DFT results

* gas-phase reaction Ta(CH3)3Cl2 → Ta(CH3)2Cl2 + CH3: a collision-limit estimate on ωB97M(2)//PBE0-D3(BJ) with Lindemann falloff (remark: not checked against measurements) log10 of an upper bound on the rate constant in s⁻¹ (300 °C, in 100 Pa of N2) -4.1
* gas-phase reaction W(nPr)F5 → WF5 + nPr: ωB97M-V//PBE0-D3(BJ) bond dissociation enthalpy at 298 K 184.6 kJ/mol, Gibbs energy of reaction at 298 K and 1 bar 123 kJ/mol, Gibbs energy of reaction at 500 K and 1 bar 80 kJ/mol, Gibbs energy of reaction at 700 K and 1 bar 37 kJ/mol
* gas-phase reaction Sb(OEt)3 + HF → SbF(OEt)2 + EtOH: CCSD(T)//PBE0-D3(BJ) (remark: not checked against measurements; the reactants first form a complex; the barrier from the reactants' complex may be much higher) activation enthalpy at 298 K (one step, from separated reactants) -7.1 kJ/mol
* otherwise saturated Cl/Si(001)-(2×1) surface, reaction AlCl3(g) → AlCl2* + Cl* (dissociative adsorption) at the two atoms of one dimer (bare Si and bare Si), simulation box cross-sectional area: 2.36 nm2: r²SCAN+rVV10 (remark: so low a frequency is only rough) lower bound on the transition state's imaginary frequency 62 cm-1